Simulation summary

| Compound | Symmetry | Theory | Magnetic moment per atom [μB per atom] |
|---|---|---|---|
| orthorhombic Cr₂CsNS₂ | Pmm2 | DFT-r2SCAN | 0.00 |